Formula  Case  Method  Remark  Δ(2γ_int) per solute atom in the Rice-Wang model, solute at its most stable site on either fracture surface (negative = embrittling) [eV]
Ca impurity at the Sigma 3 (112) symmetric tilt boundary about [1-10] in bcc Mo  one impurity atom per 0.73 nm²  RPBE  only its sign in r2SCAN was checked against measurements  -3.75